Boltzmann equation in PET-MAD, on a structure that the potential relaxed and DFT didn't gives Li2CdSi in F-43m (temperature: 300) a κ_C/(κ_P + κ_C) at 300 K (phonon BTE, ML potential) of 13.92 %, a four-phonon scattering rate normalized to the total rate for heat-carrying phonons at 300 K (BTE with MLP force constants) of 19.0 %, a cutoff MFP giving half of the total lattice thermal conductivity at 300 K by the BTE with a machine-learned force field of 12.0 nm, a κ_L along a at 300 K (MLIP, BTE) of 2.68 W/m·K, a lattice contribution to the thermal conductivity along b at 300 K (Boltzmann transport, ML interatomic potential) of 2.68 W/m·K and a phonon thermal conductivity along the c axis at 300 K from the BTE with an ML potential of 2.68 W/m·K.